hybrid DFT (HSE06) run on anatase (TiO2), Pd_i diffusion, path: the lowest for long-range travel, charge +2 (remark: not checked against measurements) finished: lowest eigenvalue of the saddle-point elastic dipole tensor relative to the orientation-averaged ground state (positive for lattice expansion) = -3.8 eV, second-largest eigenvalue of the migration dipole tensor P_sad − ⟨Pgs⟩, ground state averaged over its orientations, positive sign for dilation = 4.5 eV, ΔP_max, largest principal elastic dipole of the transition state after subtracting the orientation-averaged ground-state dipole (positive for dilatation of the crystal) = 10.5 eV
r²SCAN+rVV10//rev-vdW-DF2 run on atomic H coadsorbed with Cp on Ru(10-15) (Cp preadsorbed at 1.8 per nm²), surface cell area 1.69 nm² (remark: the same calculation in rev-vdW-DF2 missed its lab check on clean surfaces) finished: H2(g)-referenced formation energy = -0.76 eV
DFT (r2SCAN) run on Ge•(Si₂Ge) dangling bond near the relaxed Si0.5Ge0.5(001)/SiO2 boundary, 0.5 Å into the Si0.5Ge0.5 from interface 2, total charge 0, reaction: Ge• + HCl → Ge-Cl + H (remark: one path at one site in one model; the released atom ends up bonded, not free; not checked against measurements) finished: formation energy of the initial state from the neutral dangling bond and gas-phase HCl = 0.57 eV, energy of the final state with respect to the neutral dangling bond plus free HCl = -0.13 eV
DD-PBE0 on HSE06 geometries run on monoclinic HfO2, complex formed by W incorporated on the Hf sublattice and Ca incorporated on the Hf sublattice, net charge -2, spin quantum number 1, approx. C1 local symmetry finished: total spin population on the Ca atoms = 0.00 electrons, total spin population on the Hf atoms = 0.08 electrons, total spin population on the O atoms = 0.44 electrons, total spin population on the W atoms = 1.48 electrons
dielectric-dependent r²SCAN hybrid on r²SCAN geometries run on cubic C (Fd-3m), V_C at the 90° perfect (Lomer) dislocation, Burgers vector 1/2⟨110⟩, line along ⟨110⟩, glide plane (001), core structure: 5/7 ring, one defect per 10.1 Å of line (remark: the same calculation in r2SCAN missed its lab check in Si; the crystal between the cell's cores is strongly sheared) finished: segregation energy to the dislocation for charge state -1, sign chosen so that positive means attraction = 2.47 eV
hybrid DFT (HSE06) run on monoclinic ZrO2, complex formed by Ta incorporated on the Zr sublattice and N incorporated on the O sublattice, charge-state-specific ground-state geometry (remark: the pair may not be bound; the supercell may bias an open shell's anisotropy; not checked against measurements) finished: gradient of formation energy against tensile biaxial strain, (001) plane, charge +3, p-type limit (EF at VBM) = 92 meV/%, slope of defect formation energy vs. tensile strain, uniaxial stress along [100], charge +3, Fermi level at the valence band edge = 54 meV/%
rev-vdW-DF2//r²SCAN+rVV10 run on tungsten (110) surface, bare before adsorption, with 1.2 × 10¹⁴ Br atoms/cm² adsorbed, reaction HBr(g) → Br(surface) + 1/2 H2(g), 0.85 nm² surface cell (remark: r2SCAN+rVV10 missed its lab check) finished: average ΔE of reaction over the coverage range from zero to the present coverage = -2.19 eV
HSE06 on r²SCAN geometries run on amorphous oxide of In and Zn in the atomic ratio 5:1, O atom (bonded to 3 In at 2.05 to 2.21 Å), quenched structure 7, no defects (remark: such values missed their lab check; a learned potential made the glass) finished: C_Q(¹⁷O) = 3.50 MHz